Simulation summary

Zn2Hg2BeSe5 (space group I-4m2) | HSE06 | calculated smallest direct gap: 1.397 eV
ordered AlP0.75As0.25 (space group R3m), at 8 GPa | DD-RSH-CAM | calculated smallest direct gap: 3.050 eV